With evGW0, we obtain for GaGeP (space group Pmn2₁, no. 31) a computed bandgap of 1.59 eV.
With r²SCAN, we obtain for LiPt₂Zn (space group P6̄m2, no. 187) a computed bandgap of 0.00 eV.
Calculations on sphene (CaTiSiO₅) (space group C2/c, no. 15) with GW (G₀W₀@r2SCAN) yield a computed bandgap of 5.35 eV.
With HSE, we obtain for LiGaH₄ (space group P2/c, no. 13) a computed bandgap of 4.44 eV.